Simulation summary

| Compound | System | Method | Remark | Result |
|---|---|---|---|---|
| Tl2O | atomically thin sheet | DFT-LDA | - | in-plane ⟨Y_2D⟩ 33.36 N/m |
| BiInSeTe2 | atomically thin sheet | GGA-PBE | - | in-plane ⟨Y_2D⟩ 50.78 N/m |
| Pb5SnO6 | sheet | SevenNet-l3i5 (machine-learned potential) | - | in-plane ⟨Y_2D⟩ 18.56 N/m |
| Sn4N4Cl3Br | atomically thin sheet | GGA-PBEsol | - | in-plane ⟨Y_2D⟩ 122.6 N/m |
| InS | sheet | DFT-LDA | - | in-plane ⟨Y_2D⟩ 60.63 N/m |
| MoTe2 | atomically thin sheet | RPBE | - | in-plane ⟨Y_2D⟩ 72.26 N/m |
| Bi2S3 | atomically thin sheet | DFT-LDA | - | in-plane ⟨Y_2D⟩ 74.19 N/m |
| InSe | atomically thin sheet | MACE-MPA-0 (machine-learned potential) | - | in-plane ⟨Y_2D⟩ 22.90 N/m |
| SnSeTe | atomically thin sheet | PET-OMAD-S (machine-learned potential) | - | in-plane ⟨Y_2D⟩ 33.93 N/m |
| GaS | atomically thin sheet | DFT-LDA | - | in-plane ⟨Y_2D⟩ 86.61 N/m |
| SnS2 | sheet | DFT-LDA | - | in-plane ⟨Y_2D⟩ 73.62 N/m |
| TlGaSSe | sheet | GGA-PBEsol | - | in-plane ⟨Y_2D⟩ 55.54 N/m |
| GaTe | atomically thin sheet | optB88-vdW | - | in-plane ⟨Y_2D⟩ 54.15 N/m |
| CdCl2 | atomically thin sheet | GGA-PBEsol | - | in-plane ⟨Y_2D⟩ 26.81 N/m |
| GeSe | sheet | MACE-MPA-0 (machine-learned potential) | doubtful: it relaxed to a cell whose proportions differ from the given one's by over 8% | in-plane ⟨Y_2D⟩ 24.02 N/m |
| MoSTe | sheet | Stillinger-Weber (force field) | - | in-plane ⟨Y_2D⟩ 75.24 N/m |
| GeSb2Te4 | sheet | GGA-PBE | - | in-plane ⟨Y_2D⟩ 83.93 N/m |
| WMoSe4 | atomically thin sheet | GGA-PBE | - | in-plane ⟨Y_2D⟩ 109.0 N/m |
| Bi | atomically thin sheet | vdW-DF-cx | - | in-plane ⟨Y_2D⟩ 23.32 N/m |
| GeIn2Te4 | sheet | GGA-PBE | - | in-plane ⟨Y_2D⟩ 70.70 N/m |
| MnZnPCl | atomically thin sheet | GGA-PBE | not the ground state | in-plane ⟨Y_2D⟩ 43.35 N/m; largest local spin magnetic moment μ_spin 4.163 μB |
| PtSe2 | atomically thin sheet | GFN1-xTB (tight binding) | - | in-plane ⟨Y_2D⟩ 46.28 N/m |
| ZrSSe | atomically thin sheet | GGA-PBEsol | - | in-plane ⟨Y_2D⟩ 68.86 N/m |
| BiSbSe2Te | atomically thin sheet | MACE-MPA-0 (machine-learned potential) | - | in-plane ⟨Y_2D⟩ 44.39 N/m |
| PtSSe | atomically thin sheet | GFN1-xTB (tight binding) | - | in-plane ⟨Y_2D⟩ 47.16 N/m |
| HfSTe | atomically thin sheet | CHGNet 0.3.0 (machine-learned potential) | - | in-plane ⟨Y_2D⟩ 25.91 N/m |
| AlBN2 | atomically thin sheet | r²SCAN | - | in-plane ⟨Y_2D⟩ 158.4 N/m |
| Mo2S3Se | atomically thin sheet | MACE-MPA-0 (machine-learned potential) | - | in-plane ⟨Y_2D⟩ 137.8 N/m |
| SnSSe | sheet | GGA-PBE | - | in-plane ⟨Y_2D⟩ 60.42 N/m |
| WTe2 | sheet | MS2 | - | in-plane ⟨Y_2D⟩ 97.93 N/m |
| CrOBr | atomically thin sheet | SevenNet-0 (machine-learned potential) | - | in-plane ⟨Y_2D⟩ 90.01 N/m |
| Al2TeSe | atomically thin sheet | GGA-PBEsol | - | in-plane ⟨Y_2D⟩ 62.39 N/m |